When Ti<sub>9</sub>Ta<sub>3</sub>Sn<sub>6</sub>C<sub>8</sub> (space group Pm, #6) is calculated with r2SCAN meta-GGA, the G is 99 GPa and the tensile modulus is 246 GPa.
When Ba<sub>2</sub>FeWO<sub>8</sub> (space group I-4, #82) is calculated with r2SCAN meta-GGA, the mass density is 5.45 g/cm³, the formation energy with respect to competing phases is 28 meV/atom and the atomisation energy per atom is 5.64 eV/atom.